Calculated properties

| Compound | Symmetry | System | Method | Remark | Result |
|---|---|---|---|---|---|
| diamond (C) | - | defect pair of a beryllium substitutional and an aluminum substitutional, charge +1, spin 1, about C3v symmetry, nucleus: C with 4 C at 1.53 to 1.55 Å, 2.42 Å from the atom with the most spin, mean of 3 alike | r2SCAN on HSE06 geometries | in a test radical the isotropic part was over 25% off the all-electron value | isotropic ¹³C hyperfine coupling constant 7.15 MHz; dipolar ¹³C hyperfine coupling constant T (A∥ = a_iso + 2T) 2.02 MHz |
| 4H-SiC | P63mc | vanadium (V, which isn't a vacancy) on Si's site next to interstitial F, 4H polytype, charge -2, spin 1, on the hexagonal site of Si, about Cs symmetry, nucleus: C with 3 Si at 1.83 to 1.84 Å and 1 V at 2.03 Å, 2.03 Å from the atom with the most spin | PBEsol on HSE06 geometries | - | isotropic ¹³C hyperfine coupling constant -10.5 MHz; dipolar ¹³C hyperfine coupling constant T (A∥ = a_iso + 2T) 0.89 MHz; atomic spin population (Voronoi partitioning) 0.025 electrons |